Calculated properties

r2SCAN+rVV10 gives a surface Co atom (bonded to 9 Co, and to C of the adsorbate; 0.1 Å above the adsorbate-free surface's top heavy atom; one of 3 alike) beside reacted CF2 (split into CF (on Co) and F (on Co)) on adsorbate-free Co (0001) facet (areal coverage of 1.19 per square nanometer) (remark: other products may be lower) a shortest Co–Co bond of 2.42 Å, a largest bonded Co–Co distance of 2.49 Å and a r(Co_surf–C_ads) of 1.88 Å.